Simulation summary

[r²SCAN+rVV10] bare Cu(111), reaction Si(OH)(OtBu)3 → C12H27O4Si* + H* (by C-H scission; Si(OH)(OtBu)3 = tris(tert-butoxy)(hydroxy)silane), 1.48 nm² cell: qB(reacting Cu, TS) from Bader charge analysis = 0.18 e, qB(reacting C, TS) from Bader charge analysis = -0.17 e, qB(reacting H, TS) from Bader charge analysis = -0.12 e